DFT results

| formula | case | functional | remark | ionization potential (IP) [eV] |
|---|---|---|---|---|
| Te2Se | 2D sheet, parallel-stacked bilayer, Te on top of Te | HSE12s | doubtful: a label or description may not fit the structure that was computed | 5.93 |